HSE06 (partly with r2SCAN force constants) + T-matrix and Boltzmann transport predicts that molybdenum incorporated on the silicon sublattice in 3C-carborundum (charge state 0, 2 unpaired spins, defect concentration 1e20 cm⁻³) (remark: the same calculation in r2SCAN missed its lab check; leaves out scattering by the defect's spin or reorientation; may not be converged in the phonon mesh; from a small supercell, whose images affect the defect strongly) has a lattice thermal conductivity at 300 K with a boundary scattering length of 20 nm of 31.6 W/m·K, a lattice thermal conductivity at 300 K with a boundary scattering length of 100 nm of 71.0 W/m·K and a lattice thermal conductivity at 300 K with a boundary scattering length of 1000 nm of 115 W/m·K.